First-principles data

formula & symmetry & functional & softest optical mode frequency at q = 0 (negative if unstable) [cm⁻¹] \\
\hline
Cu$_{3}$AsTe$_{4}$ & I$\bar{4}$2m, tetragonal & PET-OMat-S (machine-learned potential) & 51.39 \\